At the r2SCAN level, NaLiPd (Pnma) shows a density of 4.09 g/cm³, an energy above competing phases of 153 meV/atom, a cohesive energy of 2.37 eV/atom and a states at Fermi level of 0.18 per eV per atom.
According to r2SCAN+rVV10, RbSrAs (P-6m2) has a density of 3.28 g/cm³, a cohesive energy of 2.65 eV/atom and a states at Fermi level of 0.011 per eV per atom.
At the r2SCAN level, ScGe (Cmcm) shows a density of 5.12 g/cm³, an energy above competing phases of -41 meV/atom, a cohesive energy of 4.85 eV/atom and a states at Fermi level of 0.47 per eV per atom.
At the r2SCAN+rVV10 level, potassium trithiostannate (Cmcm) shows a density of 2.83 g/cm³ and a cohesive energy of 3.48 eV/atom.
At the r2SCAN level, Cs2Nb3TcO12 (P2_13) shows a density of 4.83 g/cm³, an energy above competing phases of 39 meV/atom and a cohesive energy of 5.88 eV/atom.
At the r2SCAN level, SrZn(SeCN)4 (I-4c2) shows a density of 2.86 g/cm³ and a cohesive energy of 4.57 eV/atom.
According to r2SCAN+D4, Li3Ge4Br11 (C2/m) has a density of 3.97 g/cm³ and an energy above competing phases of 20 meV/atom.
At the r2SCAN level, Tc5ZnGa3Si6 (P1) shows a density of 7.78 g/cm³ and a cohesive energy of 5.10 eV/atom.
At the rev-vdW-DF2 level, CdSb2Br2 (P-3m1) shows a density of 5.31 g/cm³ and an energy above competing phases of 46 meV/atom.
At the r2SCAN+rVV10 level, Tl3SCl (Pnma) shows a density of 7.73 g/cm³, an energy above competing phases of 102 meV/atom, a cohesive energy of 2.93 eV/atom and a states at Fermi level of 0.01 per eV per atom.
At the r2SCAN level, Co4As3P9 (R3) shows a density of 5.13 g/cm³, an energy above competing phases of 22 meV/atom and a cohesive energy of 4.06 eV/atom.
At the r2SCAN+rVV10 level, NaTlO (I4/m) shows a density of 6.63 g/cm³, an energy above competing phases of 70 meV/atom and a cohesive energy of 3.14 eV/atom.
According to r2SCAN, Sr3Au2Te2 (R-3m) has a density of 6.63 g/cm³, an energy above competing phases of 38 meV/atom, a cohesive energy of 3.86 eV/atom and a states at Fermi level of 0.18 per eV per atom.
According to r2SCAN, CaBeAs2 (P21/m) has a density of 4.31 g/cm³, an energy above competing phases of 14 meV/atom, a cohesive energy of 3.70 eV/atom and a states at Fermi level of 0.02 per eV per atom.
At the r2SCAN level, Cu2InGaS4 (I-4) shows a density of 4.60 g/cm³, an energy above competing phases of 4 meV/atom and a cohesive energy of 3.77 eV/atom.
According to r2SCAN, KAuZn3 (I4mm) has a density of 6.72 g/cm³, an energy above competing phases of 105 meV/atom, a cohesive energy of 1.85 eV/atom and a states at Fermi level of 0.33 per eV per atom.